Computed values

According to B2GP-PLYP-D3(BJ)//ωB97X-D3(BJ), the gas-phase dissociative ionization e⁻ + YH(NHMe)2 → YH(NHMe)⁺ + NHMe + 2 e⁻ (remark: not checked against measurements) has a thermodynamic threshold energy at 0 K of 9.56 eV.
At the CCSD(T)//ωB97X-D3(BJ) level, the gas-phase electron-impact dissociative ionization AuCl(C2H4) + e⁻ → C2H4⁺ + AuCl + 2e⁻ (remark: not checked against measurements) shows a thermodynamic threshold energy at 0 K of 12.54 eV.
At the PBE0-D3(BJ)//ωB97X-D3(BJ) level, the gas-phase dissociative electron attachment e⁻ + AsH2(OiPr) → AsH(OiPr)⁻ + H (remark: not checked against measurements) shows a thermodynamic threshold energy at 0 K of 1.85 eV.
At the B2GP-PLYP-D3(BJ)//ωB97X-D3(BJ) level, the gas-phase ion-pair formation e⁻ + SiH2(NMe2)2 → SiH(NMe2)2⁺ + H⁻ + e⁻ (remark: not checked against measurements) shows a thermodynamic threshold energy at 0 K of 8.66 eV.
According to CCSD(T)//ωB97X-D3(BJ), the gas-phase ion-pair formation e⁻ + iBu → Me2C=CH2⁺ + H⁻ + e⁻ (parent molecule: isobutyl radical) (remark: not checked against measurements) has a thermodynamic threshold energy at 0 K of 9.73 eV.
According to ωB97M-V//ωB97X-D3(BJ), H⁻ formation from gaseous CH2=NH by electron-induced ion-pair dissociation, leaving HCNH⁺ (parent molecule: methanimine) (remark: not checked against measurements) has a thermodynamic threshold energy at 0 K of 10.32 eV.
According to ωB97M-V//ωB97X-D3(BJ), dissociative attachment (e + AlCl → Al + Cl⁻, gas phase) (remark: not checked against measurements) has a thermodynamic threshold energy at 0 K of 1.72 eV.
According to B2GP-PLYP-D3(BJ)//ωB97X-D3(BJ), electron-impact dissociative attachment of TiHF gas forming TiF and H⁻ (remark: not checked against measurements) has a thermodynamic threshold energy at 0 K of 2.25 eV.
According to B2GP-PLYP-D3(BJ)//ωB97X-D3(BJ), electron-impact dissociative attachment of Nb(O)H gas forming NbH and O⁻ (remark: not checked against measurements) has a thermodynamic threshold energy at 0 K of 6.42 eV.
At the r²SCAN-D4//ωB97X-D3(BJ) level, the gas-phase dissociative ionization e⁻ + Zn(CH2tBu)Cl → Zn(CH2tBu)⁺ + Cl + 2 e⁻ (remark: not checked against measurements) shows a thermodynamic threshold energy at 0 K of 11.44 eV.
According to ωB97M-V//ωB97X-D3(BJ), the gas-phase dissociative electron attachment e⁻ + AsH2(OiPr) → AsH2⁻ + OiPr (remark: not checked against measurements) has a thermodynamic threshold energy at 0 K of 1.63 eV.
According to r²SCAN-D4//ωB97X-D3(BJ), the polar dissociation of an isolated Fe(C4H6)(CO)3 molecule to Fe(C4H6)(CO)2⁻ and CO⁺ by electron impact (ligand: butadiene) (remark: not checked against measurements; the double hybrid and the other functionals disagree) has a thermodynamic threshold energy at 0 K of 14.06 eV.
At the PBE0-D3(BJ)//ωB97X-D3(BJ) level, the gas-phase ion-pair formation e⁻ + ZnMe(NHtBu) → ZnMe⁻ + NHtBu⁺ (rearranged) + e⁻ (remark: not checked against measurements) shows a thermodynamic threshold energy at 0 K of 7.40 eV.
According to ωB97M-V//ωB97X-D3(BJ), the ionizing collision of an electron with a free GeHI molecule producing GeI + H⁺ + 2e (remark: not checked against measurements) has a thermodynamic threshold energy at 0 K of 16.18 eV.
At the B2GP-PLYP-D3(BJ)//ωB97X-D3(BJ) level, the gas-phase dissociative ionization e⁻ + RuH(CO)3 → Ru(CO)3 + H⁺ + 2 e⁻ (remark: not checked against measurements) shows a thermodynamic threshold energy at 0 K of 15.89 eV.
According to CCSD(T)//ωB97X-D3(BJ), the gas-phase dissociative electron attachment e⁻ + SbEtCl2 → SbCl2⁻ + C2H5 (remark: not checked against measurements; a ground state's spin is unsure) has a thermodynamic threshold energy at 0 K of 0.53 eV.
According to PBE0-D3(BJ)//ωB97X-D3(BJ), the gas-phase dissociative ionization e⁻ + tBu → CMe2 + CH3⁺ + 2 e⁻ (parent molecule: tert-butyl radical) (remark: not checked against measurements; a ground state's spin is unsure) has a thermodynamic threshold energy at 0 K of 14.21 eV.
At the r²SCAN-D4//ωB97X-D3(BJ) level, the gas-phase DEA channel GaH3(CO) + e⁻ → GaH3⁻ + CO (remark: not checked against measurements) shows a thermodynamic threshold energy at 0 K of -0.04 eV.
At the CCSD(T)//ωB97X-D3(BJ) level, I⁻ formation from gaseous NbI4 by electron-induced ion-pair dissociation, leaving NbI3⁺ (remark: not checked against measurements) shows a thermodynamic threshold energy at 0 K of 7.17 eV.
At the ωB97M-V//ωB97X-D3(BJ) level, the gas-phase dissociative electron attachment e⁻ + Si(iBu)F3 → SiF3 + iBu⁻ (remark: not checked against measurements) shows a thermodynamic threshold energy at 0 K of 4.23 eV.
At the PBE0-D3(BJ)//ωB97X-D3(BJ) level, the gas-phase dissociative ionization e⁻ + Ir(C2H4)(CO) → Ir(CO)⁺ + C2H4 + 2 e⁻ (remark: not checked against measurements) shows a thermodynamic threshold energy at 0 K of 10.32 eV.
According to PBE0-D3(BJ)//ωB97X-D3(BJ), the gas-phase dissociative electron attachment e⁻ + W(PF3) → W + PF3⁻ (remark: not checked against measurements; includes a large, rough spin-orbit shift; a ground state's spin is unsure) has a thermodynamic threshold energy at 0 K of 1.22 eV.
According to CCSD(T)//ωB97X-D3(BJ), the gas-phase dissociative electron attachment e⁻ + GaCp → Ga + Cp⁻ (remark: not checked against measurements) has a thermodynamic threshold energy at 0 K of 1.85 eV.
According to PBE0-D3(BJ)//ωB97X-D3(BJ), the gas-phase dissociative electron attachment e⁻ + SnF2(NH2)2 → SnF2(NH2) + NH2⁻ (remark: not checked against measurements) has a thermodynamic threshold energy at 0 K of 2.39 eV.